Simulation summary

compound & symmetry & case & observed & theory & remark & result \\
\hline
CrVO4-type TiPO4 & Cmcm & transition: Néel & - & HSE06 fit to orders & - & mean-field Néel temperature T_N from HSE06 energy mapping 115 K; θCW (HSE06, fit to magnetic configurations) -116 K; HSE06 spin-wave bandwidth from exchange constants fitted to magnetic orderings 60 meV; magnon velocity from HSE06 energy mapping 28.8 km/s \\
iron ditelluride (FeTe2) & Pnma, no. 62 & double counting: fixed, bands: r2scan, kelvin: 600 & - & r²SCAN+DMFT at 600 K with a fixed double counting & - & magnetic-ion share of the DMFT DOS at the gap edge where that share is smaller (0 if gapless or if a wide band sets the gap) 0.00 % \\
MnMo3N2 & Imm2 & double counting: following, bands: r2scan, kelvin: 600 & - & r²SCAN+DMFT at 600 K, paramagnetic & - & paramagnetic DMFT band gap 0.0 eV; local magnetic moment at long times in dynamical mean-field theory 2.26 μB; instantaneous local moment from dynamical mean-field theory 2.88 μB \\
SbI2Cl & P-1, no. 2 & - & - & r²SCAN+rVV10 & - & G 4 GPa; Young's modulus (Y) 11 GPa \\
MoVF8 & C2/m, no. 12 & - & - & HSE06+D3 & - & ΔEf -2.72 eV/atom \\
Hg2Li3NaO4 & Pm, no. 6 & - & - & r²SCAN & - & ΔEf -1.37 eV/atom \\
MnO(OH)·H2O & P1, no. 1 & - & - & r²SCAN+U & - & net moment per magnetic atom from an unconstrained noncollinear calculation 0.00 μB \\
cobalt dibromide (CoBr2) & P4_2/nmc, no. 137 & - & CoBr2 (P-3m1): formation enthalpy = -52.8 kcal/mol (298 K) & r²SCAN+U & - & ΔEf -0.68 eV/atom \\
MnScO3 & R3m & - & MnScO3 (hexagonal YMnO3 type, P63cm): ordered moment = 4 μB (for Mn, approximate, neutron diffraction) & r²SCAN & the magnetic order is undecided & largest atomic magnetic moment 3.08 μB; magnetic polarization J 0.00 T \\
TcTi2O6 & Pm, no. 6 & - & - & r²SCAN & - & ρ 5.02 g/cm^3; cohesion energy 6.39 eV/atom \\
PbInTiS4 & Pnma & - & - & r²SCAN & - & G 35 GPa; Young's modulus (Y) 89 GPa \\
LiC3F18P & P-1, no. 2 & - & - & r²SCAN+rVV10 & - & ρ 2.45 g/cm^3; E_hull (compound itself excluded from the hull) 34 meV/atom; cohesion energy 4.26 eV/atom \\
WTaFeMnSr2Ba2O12 & R3, no. 146 & - & - & r²SCAN & - & volume per atom 13.2 Å³/atom \\
AuCoCuSe3 & R3m, no. 160 & - & - & r²SCAN+rVV10 & - & volume per atom 19.4 Å³/atom \\
cadmium telluride (CdTe) & Pnnm, no. 58 & - & CdTe (F-43m): shear modulus = 14.2 GPa; CdTe (cubic, F-43m): bulk modulus = 42.4 GPa (298 K); CdTe (phase not stated): Young's modulus = 35.9 GPa (polycrystal, 77 K, hot-pressed Irtran) & HSE06+D3 & - & bulk modulus calculated with the HSE06 hybrid functional 31 GPa; G_HSE06 13 GPa; E (HSE06) 34 GPa; Debye-averaged speed of sound 1.63 km/s; minimum shear modulus 8.5 GPa \\
SbI2F & P-1, no. 2 & - & - & r²SCAN+rVV10 & - & ρ 4.74 g/cm^3; E_hull (compound itself excluded from the hull) 92 meV/atom; cohesion energy 2.64 eV/atom \\
SnPbSr4Ba2O2 & Cmmm, no. 65 & - & - & r²SCAN+rVV10 & - & volume per atom 28.9 Å³/atom \\
ScF3 & Pnma & - & ScF3 (Pm-3m): formation enthalpy = -1629.2 kJ/mol (298 K) & r²SCAN & - & ΔEf -4.22 eV/atom \\
Sc2Cr3S12 & C2/m & - & - & r²SCAN & - & ρ 3.10 g/cm^3; E_hull (compound itself excluded from the hull) 190 meV/atom; cohesion energy 4.10 eV/atom \\
MnReGe2 & P2_1, no. 4 & - & - & r²SCAN & - & volume per atom 14.5 Å³/atom \\
Ba2OTe & P4/nmm, no. 129 & - & - & r²SCAN+rVV10 & - & ΔEf -2.52 eV/atom \\
La2Fe3Sn5 & Pmmm & - & - & r²SCAN & - & volume per atom 23.7 Å³/atom \\
TaHfGa2N5 & Pm, no. 6 & - & - & r²SCAN & - & volume per atom 11.5 Å³/atom \\
SbS2F6 & P2_1/c, no. 14 & - & - & r²SCAN+rVV10 & - & volume per atom 14.9 Å³/atom \\